Simulation summary

- GaLiK2As2 (space group Cmce): DFT (r2SCAN) valence-band separation Ev1 − Ev2 0.07 eV
- C24H26O6S2 (space group P-1): r²SCAN+rVV10 valence-band separation Ev1 − Ev2 0.33 eV
- BaLa2TeO7 (space group P21/c): DFT (r2SCAN) valence-band separation Ev1 − Ev2 0.00 eV
- monopotassium phosphate (space group P-1): DFT (r2SCAN) valence-band separation Ev1 − Ev2 0.01 eV
- barium metagermanate (space group P-62m): DFT (r2SCAN) valence-band separation Ev1 − Ev2 0.00 eV
- ZnP (space group Pbca): DFT (r2SCAN) valence-band separation Ev1 − Ev2 0.00 eV
- full-Heusler ZrFe2Si: DFT (r2SCAN) valence-band separation Ev1 − Ev2 0.00 eV
- MoW2Se4S2 (space group P3m1): r²SCAN+rVV10 valence-band separation Ev1 − Ev2 0.17 eV
- LiInTeS4 (space group Imma): DFT (r2SCAN) valence-band separation Ev1 − Ev2 0.15 eV
- C20H10F6 (space group C2/c): r²SCAN+rVV10 valence-band separation Ev1 − Ev2 0.00 eV
- K2CaCl6 (space group C2/m): r²SCAN+rVV10 valence-band separation Ev1 − Ev2 0.00 eV
- KBaIrH6 (space group F-43m): DFT (r2SCAN) valence-band separation Ev1 − Ev2 0.00 eV
- In5La3O12 (space group Ia-3d): DFT (r2SCAN) valence-band separation Ev1 − Ev2 0.00 eV
- BaSi2B2O8 (space group Pnma): DFT (r2SCAN) valence-band separation Ev1 − Ev2 0.00 eV
- Sc2Br3 (space group C2/m): r²SCAN+rVV10 valence-band separation Ev1 − Ev2 0.17 eV
- ZnYNaCl6 (space group P-31c): r²SCAN+rVV10 valence-band separation Ev1 − Ev2 0.00 eV
- Ca8SrAs6 (space group R-3): r²SCAN+rVV10 valence-band separation Ev1 − Ev2 0.33 eV
- Rh3InNa4O8 (space group R-3m): DFT (r2SCAN) valence-band separation Ev1 − Ev2 0.13 eV
- Sr2H3Br (space group P-3m1): DFT (r2SCAN) valence-band separation Ev1 − Ev2 2.63 eV
- CePbBr6 (space group R-3): r²SCAN+rVV10 valence-band separation Ev1 − Ev2 0.35 eV
- Zr2N2Se (space group P63/mmc): DFT (r2SCAN) valence-band separation Ev1 − Ev2 0.14 eV
- Pb5S2I6 (space group C2/m): r²SCAN+rVV10 valence-band separation Ev1 − Ev2 0.06 eV
- Na5Ca2AlP4O16 (space group Cc): DFT (r2SCAN) valence-band separation Ev1 − Ev2 0.00 eV
- ScHCl2 (space group P63/mmc): r²SCAN+rVV10 valence-band separation Ev1 − Ev2 0.37 eV
- In2BaO4 (space group P21/c): DFT (r2SCAN) valence-band separation Ev1 − Ev2 0.00 eV
- ScSr2O3F (space group P4/nmm): DFT (r2SCAN) valence-band separation Ev1 − Ev2 0.00 eV
- CuSr2Li7N4 (space group Imm2): DFT (r2SCAN) valence-band separation Ev1 − Ev2 0.03 eV
- YSrRbCl6 (space group P-31c): r²SCAN+rVV10 valence-band separation Ev1 − Ev2 0.00 eV
- C18H28N4O8 (space group P-1): r²SCAN+rVV10 valence-band separation Ev1 − Ev2 0.00 eV
- K2ErYTe4 (space group P2/m): r²SCAN+rVV10 valence-band separation Ev1 − Ev2 0.00 eV
- Be8K6O11 (space group P-1): DFT (r2SCAN) valence-band separation Ev1 − Ev2 0.01 eV
- C14H12Ag2N8S2 (space group Aea2): r²SCAN+rVV10 valence-band separation Ev1 − Ev2 0.13 eV